We ran RPBE at r2SCAN's lattice on Cl_S–H_i in sphalerite (ZnS) (0 charge state, C_2v configuration) and found that its H–Zn separation averaged over 2 neighbours of the defect's hydrogen atom (64-site supercell, single-k-point sampling) is 1.705 Å and its Cl–Zn separation averaged over 2 neighbours of the defect's chlorine atom (64-site supercell, single-k-point sampling) is 2.371 Å.